When the Ge_Si–F_O complex in alpha-quartz silicon dioxide (defect charge of -1) is calculated with DFT (r2SCAN), the average Bader charge of 2 O atoms 3.4 Å from the defect center is -1.62 e, the Bader partial charge q on one silicon atom lying 3.5 Å from the defect center is 3.26 e, the Bader partial charge q on one oxygen atom lying 3.5 Å from the defect center is -1.62 e, the Bader partial charge q on one silicon atom lying 3.6 Å from the defect center is 3.25 e, the Bader partial charge q on one silicon atom lying 3.7 Å from the defect center is 3.25 e and the Bader partial charge q on one silicon atom lying 3.9 Å from the defect center is 3.26 e.
When an O atom (bonded to 2 In and 1 Zn; 3.89 Å from the defect) at interstitial H (charge +1; as a hydroxyl; nearest metals Zn at 2.2 Å, Ga at 2.4 Å, Zn at 2.6 Å, Zn at 2.7 Å and In at 2.7 Å) in a-InGaZnO4 model prepared by cooling at 270 K/ps is calculated with DFT (r2SCAN) (remark: such values missed their lab check; a learned potential made the glass), the C_Q(¹⁷O) is 4.79 MHz and the EFG tensor asymmetry is 0.31.